DFT results

(110)-oriented Si surface capped with Cl atoms, reaction AsH3(g) + Cl* → AsH2* + HCl(g) (exchange with a surface group; the two bonds swap partners) at a surface Si atom, simulation box cross-sectional area: 1.25 nm2
functional: r2SCAN+rVV10
remark: includes the strain of a crowded layer
As-Si distance at the transition state (a bond that the reaction forms): 2.49 Å
H-Cl distance at the transition state (a bond that the reaction forms): 1.35 Å
As-H distance at the transition state (a bond that the reaction breaks): 2.00 Å
Si-Cl distance at the transition state (a bond that the reaction breaks): 2.92 Å

the gas-phase reaction SiCl3OCH(CH2N(CH3)2)(CH3) → CH3N(CH3)CH2CHCH2 + SiCl3OH
functional: r2SCAN-D4//PBE0-D3(BJ)
remark: the same calculation in ωB97M-V missed its lab check on main-group barriers
activation enthalpy at 298 K (one step): 206.9 kJ/mol

a-SiO2 slab with 4.1 surface OH per nm², acetylacetone (enol) adsorbed, cell footprint 1.45 nm², gas pressure set to 10 Pa
functional: transition-state theory on ωB97M-V//r2SCAN+rVV10
remark: not checked against measurements; one patch of a glass that a learned potential made; the slab has a lower form
log10 of the equilibrium fractional coverage by the intact molecule, ignoring reactions (250 °C): -3.6

Ru (0001), bare, reaction RuO4 → RuO4* (between the inhibitors) at a full inhibitor layer of butanal (bound by butanal → C4H7O* + ½ H2; 3.8 per nm²), 1.57 nm² of surface per supercell
functional: rev-vdW-DF2//r2SCAN+rVV10
remark: not checked against measurements; the inhibitors move aside, over an unknown barrier; the top may be a constrained point on the way into the layer
transition-state energy (relative to the separated reactants): -0.26 eV

missing O atom at the (010) 180° domain wall of ferroelectric orthorhombic Hf0.5Zr0.5O2 (space group Pca2₁), with the tetragonal pattern kept and the polar layers in register, cations ordered in planes that alternate along c, at +1% biaxial strain across the polar axis, charge +2, defect at (0.25, 0.75, 0.25) of the non-polar parent's cell, 3-fold O site, one defect per 53 Å² of wall
functional: r2SCAN on r2SCAN+rVV10 geometries
remark: not checked against measurements; the periodic cell distorts the wall's potential step; uncorrected for its images' field, which can attract the wall
size of its energy difference between the two domains: 0.023 eV

gas-phase reaction GaH3(OMe2) → GaH3 + Me2O
functional: PBE0-D3(BJ)
remark: this method missed its lab check
bond dissociation enthalpy at 298 K: 60.7 kJ/mol
reaction entropy at 298 K and 1 bar: 129 J/(mol K)

interstitial-type O defect near the boundary of non-crystalline HfO2 on non-crystalline In3GaZn2O8, 5.8 Å into the amorphous In3GaZn2O8 from interface 2, bonded to 1 O at charge +2, bonded to 1 Ga + 2 In + 1 Zn at charge -2
functional: DFT-r2SCAN
remark: one site in one model; a metastable level in HSE06; the glass itself may hold the carrier; the defect moves or rebonds away from this site; the same calculation in HSE06 missed its lab check
transition level above valence band of amorphous In3GaZn2O8 (0/-1): 0.84 eV

Ruddlesden–Popper (RP) compound Sr3Ti2O7, film orientation: (001), biaxial strain: +0.5%, SG: I4/mmm
functional: DFT-PBEsol
remark: not checked against measurements
strain energy relative to the stress-free cell: 7.4 meV per formula unit
mean in-plane stress (positive if tensile): 1.5 GPa